## Cs2F12Ge2LiNa [C2, no. 5]
optB88-vdW results
remark: doubtful: it includes the strain energy of another functional's geometry
CsLiGeF6–CsNaGeF6 mixing energy (P312 endmembers as reference): 2.163 meV atom⁻¹